DFT (LDA) run on ordered GaSb₀.₇₅As₀.₂₅ (space group P4̄3m) finished: volume = 26.4 Å³ per atom